{"compound": "KNaC2", "space_group": "Pnma", "system": "substitutional Sr impurity at the K site (Sr_{K}), sublattice concentration 1/8", "method": "PET-OMat-S (machine-learned potential)", "substitution energy [eV]": -0.68}
{"compound": "Hf4TiC2N3", "space_group": "Immm", "system": "substitutional Cl impurity at the C site (Cl_{C}), sublattice concentration 1/6", "method": "HSE06", "remark": "doubtful: it includes the strain energy of another functional's geometry", "substitution energy [eV]": 3.05}